Computed values

Task: estimate the r²SCAN result for K$_2$Hf$_2$O$_5$ in C2/m.
Answer: ⟨d⟩ from the Hf site to its 5 NNs 2.028 Å